Calculated properties

tetragonal Na₂InAlSe₄ (I4̄) by GW (G0W0 from r²SCAN) => calculated band gap 3.6 eV